A neutral vacancy on the Cd sublattice (site 3 of 4) in monoclinic Cd4SSe2Te in Pm, monoclinic (32-atom host supercell) was studied in DFT (LDA) (remark: doubtful: the moment doesn't fit the electron count, so bands are partly filled on this k-mesh), where its theoretical widest gap near the Fermi level equals 0.383 eV and its theoretical gap between filled and empty levels equals 0.000 eV. an orthorhombic ZnCd2MgS2O2(110) slab in Amm2, orthorhombic (5.2 Å thick film) was studied in DFT (r2SCAN) (remark: doubtful: it includes the strain energy of another functional's geometry), where its surface energy equals 0.79 J/m2. Within DFT (PBE), an orthorhombic MoWTa(010) slab in Cmmm, orthorhombic (20.3 Å thick film) is found to have a mean distance to the nearest neighbour of 2.731 Å, a distance between the film's outermost nuclei of 18.01 Å and a shortest distance between two atoms of 2.711 Å. a trigonal MoTiC(11-20) slab in P3m1, trigonal (6.0 Å thick film) was studied in r²SCAN+rVV10 (remark: doubtful: it includes the strain energy of another functional's geometry), where its surface energy equals 3.54 J/m2. Within PBE+D3(BJ), a Li dopant on a Mg site (site 1 of 2) in monoclinic ZnMg4O5 in C2/m, monoclinic (doped with 25% lithium) is found to have a net spin moment of the cell of 1 μB and a largest spin moment on one atom of 0.325 μB. Within PBEsol+U, an orthorhombic ZnAs(001) slab in Pbca, orthorhombic (11.5 Å thick film) is found to have an ionization potential of 4.79 eV. Within HSE06@PBE, a tetragonal ZrO2(100) slab (9.0 Å thick film) is found to have a theoretical smallest direct gap of 4.902 eV. As measured, ZrO2 (tetragonal, P42/nmc) has a smallest direct gap of 5.87 eV (film, nanostructure, 5 nm layers in Al2O3 nanolaminate, Al2O3 absorption subtracted, optical transmission and reflection). rhombohedral HgK4As2 in R-3m, rhombohedral was studied in DFT (PBEsol), where its formation energy equals -0.42 eV/atom.